According to a thermal average over PBEsol's bands (fitted to HSE06's, with spin-orbit coupling), tetragonal CaSnTe2 (space group P4/nmm, No. 129) (carriers: holes) has a holes' conductivity mass on HSE06's bands of 0.089 mₑ.
At the r²SCAN+U+rVV10 level, CuNi4O5 (space group P-1) shows a formation energy of -1.12 eV/atom.